| crystal | case | functional | remark | result |
|---|---|---|---|---|
| β-Si3N4(0001) covered with NH2 (6.0 nm⁻²) and NH (6.0 nm⁻²) | band of the twist of CH2 bonded to C and Si (mixed with the rock of CH3 bonded to C; the higher in wavenumber of 2 such; one mode per cell) at the reacting site after the step N-H* + Si(nPr)Cl3 → N-Si(nPr)Cl2* + HCl, cell area 1.5 nm² | r2SCAN+rVV10 | such values missed their lab check in r2SCAN+rVV10; the product may have lower forms | harmonic wavenumber 1227 cm-1; harmonic wavenumber with D in place of H 1000 cm-1 |
| a-SiO2 (4.1 OH/nm²) | band of the umbrella of CH3 bonded to N (4 modes per cell) at the reacting site after the step O-H* + SiMe2(NMe2)2 → O-SiMe(NMe2)2* + CH4, cell area 1.5 nm² | r2SCAN+rVV10 | such values missed their lab check in r2SCAN+rVV10; one small patch, and a learned potential made the glass; the product may have lower forms | harmonic wavenumber (intensity-weighted mean) 1442 cm-1; harmonic wavenumber with D in place of H 1081 cm-1 |
| H-saturated Si(100)-2×1 (two H per dimer, one on each Si) | band of the wag of CH2 bonded to C and N (mixed with the umbrella of CH3 bonded to C; 3 modes per cell) at the reacting site after the step Si-H* + Hf(NEtMe)4 → Si-Hf(NEtMe)3* + HNEtMe, cell area 1.2 nm² | PBEsol | the product may have lower forms | harmonic wavenumber (intensity-weighted mean) 1307 cm-1 |
| ZB gallium monoarsenide | N_As-v_As, charge -1, C1 symmetry, local vibrational mode: the 3rd highest of 3 | RPBE at r2SCAN's lattice | - | harmonic wavenumber (64-site cell, one k-point) 404 cm-1 |